Calculated properties

Crystal & Symmetry & System & Theory & Density of states within about 0.4 eV of the Fermi level [states/eV per atom] \\
\hline
Nb3AsTe3 & P63/m & Sn substituting for As, 1 in 6 & MGGAC & 0.418 \\